DFT results

| Crystal | Space group | System | Method | Remark | Result | measured |
|---|---|---|---|---|---|---|
| rock-salt CaO | Fm-3m | +2.4% uniaxial strain along [110], other dimensions held | HSE06+BSE | - | exciton binding energy (lowest direct state) 0.484 eV; optical gap (lowest bright exciton) 5.131 eV; real part of the complex refractive index at 589 nm with excitonic effects 2.019 | unstrained CaO (Fm-3m): refractive index 1.804 (long-wavelength limit, n infinity) |
| HfSiO4 | I41/amd | +1% biaxial strain in the (001) plane | HSE06+BSE | doubtful: the k-points may have missed a band edge, or a crossing of bands | exciton binding energy (lowest direct state) 1.075 eV | - |
| SrMgO4 | C2 | +0.5% biaxial strain in the (100) plane | HSE06+BSE | - | exciton binding energy (lowest direct state) 2.278 eV; optical gap (lowest bright exciton) 4.698 eV; onset of the high-absorption region (α ≥ 10/μm) 4.607 eV; 589 nm reflectivity 9.028 %; optical constant n at 589 nm 1.859 | - |
| As2BaO8Ti | C2/m, #12 | - | HSE06+BSE | - | exciton binding energy (lowest direct state) 1.180 eV; optical gap (lowest bright exciton) 3.679 eV; 589 nm reflectivity 10.70 %; optical constant n at 589 nm 1.972 | - |
| O2Si | Cc, #9 | (001) in-plane biaxial strain of +1.5%, no out-of-plane cell relaxation | HSE06+BSE | - | exciton binding energy (lowest direct state) 1.453 eV; real part of the complex refractive index at 589 nm with excitonic effects 1.543 | unstrained O2Si (tridymite, Cc): refractive index 1.47 (at 589 nm, average over directions); unstrained O2Si (α-quartz, P3121): exciton binding energy 0.6 eV (single crystal, approximate, absorption edge minus first exciton peak) |
| CH8N4O4Se | P-1, #2 | - | HSE06+BSE | - | exciton binding energy (lowest direct state) 2.442 eV; optical gap (lowest bright exciton) 5.112 eV; real part of the complex refractive index at 589 nm with excitonic effects 1.696 | - |
| pyrite-type O2Zn | - | under uniaxial strain of +3% in the [110] direction, other dimensions fixed | HSE06+BSE | - | exciton binding energy (lowest direct state) 1.277 eV; optical gap (lowest bright exciton) 3.144 eV; 589 nm reflectivity 10.49 %; optical constant n at 589 nm 1.958 | - |
| CClN | I4mm, #107 | - | HSE06+BSE | - | exciton binding energy (lowest direct state) 3.837 eV; optical gap (lowest bright exciton) 4.282 eV; real part of the complex refractive index at 589 nm with excitonic effects 1.637 | - |
| COS | R3m, #160 | - | HSE06+BSE | - | exciton binding energy (lowest direct state) 4.365 eV; optical gap (lowest bright exciton) 4.864 eV | - |
| Cs2InF5 | P4/mmm | - | HSE06+BSE | - | exciton binding energy (lowest direct state) 2.299 eV; optical gap (lowest bright exciton) 5.146 eV; real part of the complex refractive index at 589 nm with excitonic effects 1.489 | - |
| double perovskite Sr2AlTaO6 | Fm-3m | - | HSE06+BSE | - | exciton binding energy (lowest direct state) 0.748 eV; 589 nm reflectivity 13.86 %; optical constant n at 589 nm 2.186 | - |
| AlCl6Y | C2, #5 | (001) biaxial strain, ε = +2% | HSE06+BSE | - | exciton binding energy (lowest direct state) 1.411 eV; optical gap (lowest bright exciton) 4.669 eV; real part of the complex refractive index at 589 nm with excitonic effects 1.878 | - |